First-principles data

LAK ΔSCF on r2SCAN geometries predicts that an O atom (neighbours Ga at 1.83 Å (which has 4 O), Zn at 1.91 Å (4 O), In at 2.31 Å (6 O); 2.6 Å from the defect) at interstitial H (charge -1; as H on metal; nearest metals Zn at 1.6 Å, Zn at 1.9 Å, Ga at 2.5 Å, Zn at 2.6 Å and Ga at 3.0 Å) in amorphous In-Ga-Zn oxide (In:Ga:Zn = 1:1:2) (remark: not checked against measurements; a learned potential made the glass; usually not the lowest form at this charge; without the cell's charged background, about 0.2 eV higher per unit of positive charge) has a core-level O 1s binding-energy shift (relative to its element's mean in the defect-free film) of -0.78 eV.

HSE06 ΔSCF on r2SCAN+rVV10 geometries predicts that a Mo atom (in F4Mo; bonded to 4 F, and to 2 O of the surface) of the adsorbed product of the step O-H* + O-MoF5* → (O)2MoF4* + HF (earlier: MoF6 binds at O-H and loses F as HF) on a-InGaZnO4 with OH coverage of 6.9 nm⁻² (coverage 0.86 per nm²) (remark: not checked against measurements; one small patch, and a learned potential made the glass; the surface is metastable, as it has a lower form; the product may have lower forms; less sure, as electrons probably drifted into a level that the hole pulls down; less sure for a transition metal in a compound) has a core-level Mo 3d5/2 binding-energy shift (relative to Mo bonded to 6 F in gaseous MoF6) of -5.21 eV.

HSE06-D3(BJ)//r2SCAN+rVV10 gives the ligand transfer F* + HCOOH → HCOO* + HF, which hands HCOO to a top In atom (originally bonded to 6 F) on InF3(01-12) slab (1.17 nm² cell) (remark: not checked against measurements) an adsorption energy before reaction (negative if bound) of -1.13 eV, a reaction energy (from the separated reactants to the adsorbed products, before desorption) of -0.27 eV and a reaction energy (from the separated reactants to the separated products, in the surface's lowest form found) of -0.67 eV.

ωB97M-V//r2SCAN+rVV10 gives SiH3(NMe2) adsorbed on InP(100)-(2×2), ending in P dimers with one H each (coverage 0.72 per nm², intact) (remark: not checked against measurements) an adsorption energy (negative if bound) of -0.60 eV.

PBEsol on r2SCAN+rVV10 geometries predicts that halite-structure MgO with 2 Li on the Mg sublattice and 2 F on the O sublattice, 16 formula units per cell (lowest arrangement found, stress-free, space group Fmmm, pseudocubic axes a ≤ b ≤ c) (remark: this method missed its lab check) has an optical permittivity along a of 3.01, an optical permittivity along b of 3.02 and an optical permittivity along c of 3.02.

r2SCAN-D4/SMD//B3LYP-D4 gives the aqueous cleavage of the Ga-O bond of GaF2(H2O)-OGa(OH)2(H2O) (a cluster model of Ga2O3) by F⁻ (3 further explicit waters, etchant at 1 mol/L, a path on which the metal first binds the new group) (remark: this method missed its lab check; the metal has fewer neighbors than in many solids, so may react far more easily than its film; the metal may hold too few waters; ωB97M-V's barriers on metals are below measured ones; forms with a further bridge, which can be much lower, were left out) a Gibbs energy barrier at 25 °C (largest rise from the reactants or any minimum reached first) of 42.0 kJ/mol and a log10 of the Eyring rate per bond in s⁻¹ (25 °C, 1 mol/L of etchant) of 5.4.

r2SCAN molecular dynamics predicts that one impact of a neutral 25 eV He atom on clean (100)-oriented tungsten surface (incident along the normal, on a line that passes 0.90 Å from W at the top and 1.31 Å from W 1.5 Å below the top, slab at 0 K, depths below the host's highest atom, negative above it) (remark: one trajectory, not a mean) has a gain in potential energy (at 12.7 fs) of 7.71 eV, a gain in potential energy (at 15.1 fs) of 7.51 eV, a gain in potential energy (at 40.7 fs) of 19.88 eV, a gain in potential energy (at 47.9 fs) of 8.96 eV, a gain in potential energy (at 96.4 fs) of 15.65 eV and a gain in potential energy (at 191.6 fs) of 14.85 eV.

r2SCAN with semicore states predicts that an In atom (bonded to 6 O at 2.11 to 2.30 Å) in a-InGaZnO (In:Ga:Zn = 3:1:1) (defect-free, quenched sample 7) (remark: such values missed their lab check, which had only other elements; a learned potential made the glass) has a quadrupole coupling C_Q of ¹¹⁵In of 197 MHz.

DFT (r2SCAN) predicts that a Ga atom (bonded to 4 O; 3.61 Å from the defect) at an O vacancy holding one H (charge +1; as H on metal; the missing O was bonded to 1 In and 2 Ga; nearest metals Ga at 1.8 Å, Ga at 2.2 Å, In at 3.3 Å, In at 3.4 Å and Ga at 3.5 Å) in a-InGaZnO (In:Ga:Zn = 1:2:1) (remark: such values missed their lab check; a learned potential made the glass) has a quadrupole coupling C_Q of ⁷¹Ga of 16.3 MHz and a field-gradient asymmetry η of 0.84.

LAK on r2SCAN geometries gives Cd-doped ZnO (P63mc, 1.39% of Zn sites substituted, 5.9×10²⁰ cm⁻³) (periodic array of neutral dopants, at the undoped r2SCAN lattice, no spin-orbit coupling) (remark: the same calculation in HSE06 missed its lab check) a theoretical change in the band gap on doping (between the host-like band edges) of -0.023 eV.

r2SCAN on HSE06 geometries predicts that the P_{N}–As_{N} complex in hexagonal GaN (charge +1, spin 1/2, about C1 symmetry, nucleus: Ga with 2 N at 1.87 Å, 1 P at 2.23 Å and 1 As at 2.30 Å, 2.3 Å from the atom with the most spin) has a net spin on the atom (in its Voronoi cell) of 0.051 electrons.

DFT (r2SCAN) predicts that an In atom (bonded to 6 O; 3.80 Å from the defect) at interstitial H (charge -1; as H on metal; nearest metals Zn at 1.6 Å, Zn at 1.7 Å, In at 2.9 Å, In at 3.3 Å and Zn at 3.6 Å) in amorphous In-Zn oxide (In:Zn = 2:1) (remark: such values missed their lab check, which had only other elements; a learned potential made the glass; usually not the lowest form at this charge; includes a lasting rearrangement of the glass) has a quadrupole coupling C_Q of ¹¹⁵In of 223 MHz and a field-gradient asymmetry η of 0.85.

RPBE at r2SCAN's lattice gives Sc on Hf's site next to Si on Hf's site in monoclinic HfO2 (space group P21/c) (charge -2, C1 symmetry, local vibrational mode: the 2nd highest of 2, mainly a stretch of O-Si) (remark: its lab check passed, but had no case like this; may lie within the host's longitudinal optical band) a harmonic wavenumber of 795 cm-1.

LAK on r2SCAN geometries predicts that an O atom (bonded to 3 Ga; 3.19 Å from the defect) at interstitial H (charge -1; as a hydroxyl; nearest metals Ga at 2.4 Å, Ga at 2.5 Å, Ga at 2.9 Å, Ga at 3.0 Å and Ga at 3.2 Å) in amorphous gallium zinc oxide with an atomic Ga:Zn ratio of 5:1 (remark: such values missed their lab check; a learned potential made the glass; metals trap two of the electrons; includes a lasting rearrangement of the glass; the sign means little, as η is near 1) has a quadrupole coupling C_Q of ¹⁷O of 4.15 MHz.

ωB97M-V//ωB97X-D3(BJ) predicts that gaseous Ni(OH)(dmap)⁺ (cation of: (1-dimethylamino-2-propoxo)(hydroxo)nickel) has a ground-state spin multiplicity of 2.

r2SCAN+rVV10 predicts that an MFM capacitor at V = 0 (film: Pca21 Hf0.5Zr0.5O2 (001), both electrodes: TiN (111) with Ti termination) (8 cation planes thick, ordered alloy, rock-salt TiN strained to fit the film, single domain, polarization counted from cubic fluorite, with Sn in place of all the outermost cations at its top interface, polarized away from the top interface) (remark: not checked against measurements; the film became distorted at an interface) has a mean out-of-plane polar cation-anion offset in the bulk of 0.29 Å.

ωB97M-V/SMD//B3LYP-D4 gives aqueous Ge(GeH3)(OH)F-GeH3 (before any attack on the bond shown by the dash) a Ge-Ge Wiberg bond order (bond to the leaving group) of 0.94, an intrinsic atomic orbital charge on the central Ge of 0.97 e, an intrinsic atomic orbital charge on the leaving Ge of 0.29 e, a HOMO energy of -9.304 eV and a LUMO energy (may be a diffuse state) of 0.899 eV.

RPBE ΔSCF on r2SCAN+rVV10 geometries gives an N atom (bonded to C and W) of intact adsorbed W(NtBu)2(NMe2)2 on bare NiSi(010), in the setting Pnma, whose b is the shortest axis (coverage 0.44 per nm²) (remark: not checked against measurements; the thin slab distorts; the surface is metastable, as it has a lower form; partly dissociated, with a bond stretched by over 18%) a core-level N 1s binding-energy shift (relative to N bonded to C and W in gaseous W(NtBu)2(NMe2)2, after adding the adsorbate-free surface's work function) of -0.08 eV.

r2SCAN+rVV10 predicts that a single H adatom on bare CoSi2(111), ending in a Si-Co-Si trilayer (remark: not checked against measurements) has an adsorption energy from the free atom (negative if bound) of -2.952 eV.

rev-vdW-DF2//r2SCAN+rVV10 gives the reaction Ti(tfac)* + Htfac(g) → Ti(tfac)2* + H* (on O) (tfac = trifluoroacetylacetonate) at a top Ti atom (originally bonded to 5 O) on bare anatase TiO2(101) (1.55 nm² cell) (remark: not checked against measurements; a state may be metastable; the last uptake includes an O atom's return to its site) a reaction energy of the ligand's uptake of -0.85 eV.

DFT (r2SCAN) predicts that the Ga_{Si}–Al_{Si} complex in c-Si (net spin 0 μB at charge 0 and 1 μB at charge -1) (remark: such barriers missed their lab check, and real ones can be far lower) has a classical capture barrier from the configuration-coordinate curves (electron capture at charge 0) of 0.13 eV, a Marcus capture barrier (electron capture at charge 0) of 0.29 eV and a Marcus capture barrier (hole capture at charge -1) of 0.02 eV.

RPBE predicts that Ru diffusion along the coincidence interface of Cu(111) with Ta-terminated WC-type TaN(0001) (matched at 4:3 surface cells, rotated by 30°, TaN strained by -0.6% and -0.6%) (remark: the same calculation in r2SCAN missed its lab check; an idealized interface) has an energy of the substitutional Ru above the most stable state of Ru there of 0.00 eV.

LAK on r2SCAN geometries gives an O atom (bonded to 2 In and 1 Ga; 3.13 Å from the defect) at an O vacancy holding one H (charge -1; as H on metal; the missing O was bonded to 4 In; nearest metals In at 1.8 Å, In at 2.1 Å, In at 2.5 Å, In at 2.5 Å and Ga at 3.4 Å) in amorphous In-Ga-Zn oxide (In:Ga:Zn = 4:1:1) (remark: such values missed their lab check; a learned potential made the glass; it may ionize in a larger cell; metals trap two of the electrons, and in HSE06 such forms are almost never as stable as charge +1) a quadrupole coupling C_Q of ¹⁷O of 4.58 MHz.

LAK on r2SCAN geometries gives a Ga atom (bonded to 4 O; 3.81 Å from the defect) at an O vacancy holding one H (charge -1; as H on metal; the missing O was bonded to 2 Ga and 1 Zn; nearest metals Ga at 1.2 Å, Ga at 1.8 Å, Zn at 2.1 Å, Ga at 3.4 Å and Ga at 3.7 Å) in amorphous gallium zinc oxide with an atomic Ga:Zn ratio of 1:1 (remark: such values missed their lab check; a learned potential made the glass; metals trap two of the electrons) a quadrupole coupling C_Q of ⁷¹Ga of 14.9 MHz.

hybrid DFT (HSE06) gives Ag on Ti's site in tetragonal BaTiO3 (space group P4mm) (remark: the perfect host is probably unstable at 0 K) a zero phonon line (electron capture at charge -2) of 1.76 eV, a relaxation energy (electron capture at charge -2) of 1.10 eV, a mean phonon energy (electron capture at charge -2) of 82 meV, a lower bound on the Huang Rhys factor (electron capture at charge -2) of 13.3 and a classical barrier to nonradiative capture (electron capture at charge -2) of 0.10 eV.

DD-r2SCAN gives the H_{i}–Cl_{C} complex in 4H-SiC (on the quasi-cubic site of C, net spin 0 μB at charge +2 and 1 μB at charge +1) (remark: such values missed their lab check) a vertical emission energy if radiative (electron capture at charge +2) of 0.66 eV, a vertical photoionization energy (electron release from charge +1) of 1.90 eV, a vertical emission energy if radiative (hole capture at charge +1) of 1.60 eV and a vertical photoionization energy (hole release from charge +2) of 2.85 eV.

r2SCAN ΔSCF gives an O atom (neighbours Ga at 1.92 Å (which has 5 O), In at 2.13 Å (6 O), In at 2.20 Å (5 O); 3.28 Å from the defect) at an O vacancy holding one H (charge -1; as H on metal; the missing O was bonded to 2 In and 2 Ga; nearest metals In at 1.8 Å, Ga at 2.0 Å, In at 2.1 Å, Ga at 2.5 Å and Ga at 3.7 Å) in amorphous In-Ga oxide (In:Ga = 1:2) (remark: not checked against measurements; a learned potential made the glass; metals trap two of the electrons, and in HSE06 such forms are almost never as stable as charge +1; without the cell's charged background, about 0.2 eV higher per unit of positive charge) a core-level O 1s binding-energy shift (relative to its element's mean in the defect-free film) of -1.01 eV.

HSE06 ΔSCF gives a Hf atom (bonded to 8 O at 2.10 to 2.42 Å; 4.6 Å from the defect's centre; 2.0 Å into the amorphous HfO2 from the interface) at interstitial O (charge +2; 5.4 Å into the amorphous HfO2 from the interface) in a stack of a-HfO2/a-SiO2 stack (remark: atoms' shifts narrowly missed their lab check; one small model of the interface; includes a wider rearrangement of the stack; the frozen core made Hf's shifts 21% too large in test molecules) a core-level Hf 4f binding-energy shift (relative to the same atom without the defect) of 0.13 eV.

r2SCAN+rVV10 gives Y-substituted Pbca HfO2 (antipolar orthorhombic), Y/(all cations) = 6.25%, compensating O vacancy site fraction = 1.56% (clamped to the polar phase's (001) plane at -3% biaxial strain, in its own lowest orientation, one quasi-random Hf30Y2O63 cell) (remark: not checked against measurements) a shortest edge of the pseudocubic cell of 4.883 Å, a middle edge of the pseudocubic cell of 5.087 Å and a longest edge of the pseudocubic cell of 5.287 Å.

r2SCAN+rVV10//rev-vdW-DF2 predicts that the reaction Ti(CH3)Cl3* → Ti(CH2)Cl3* + H* on Al-terminated γ-TiAl(110) precovered with 6.6 C2H5 per nm² (1.37 nm² cell) (remark: the same calculation in rev-vdW-DF2 missed its lab check on clean surfaces' barriers; the surface itself rearranges; the layer rearranges into a higher form than its reference, and a lower one may exist; may include a further rebuilding of the surface; the slab's lower magnetic state isn't used) has an energy of the transition state relative to the gas-phase reactant of 2.37 eV.

r2SCAN+rVV10 + spin-orbit coupling gives Pb on Te's site in free-standing monolayer 2H-MoTe2 (remark: such values missed their lab check) a transition level above valence band (+1/0) of -0.10 eV, a transition level below conduction band (+1/0) of 1.14 eV, a transition level relative to the vacuum level (+1/0) of -5.05 eV, a transition level above valence band (0/-1) of 0.71 eV, a transition level below conduction band (0/-1) of 0.33 eV and a transition level relative to the vacuum level (0/-1) of -4.24 eV.

r2SCAN on HSE06 geometries gives the point defect Ir_{Zn} in wurtzite ZnO (space group P63mc) (charge 0, spin 3/2, about C3v symmetry, nucleus: Zn with 4 O at 1.97 Å, 3.31 Å from the atom with the most spin, mean of 3 alike) (remark: the isotropic part lacks core polarization) an isotropic ⁶⁷Zn hyperfine coupling a of -0.24 MHz and an axial ⁶⁷Zn hyperfine coupling b (A∥ = a + 2b) of -0.16 MHz.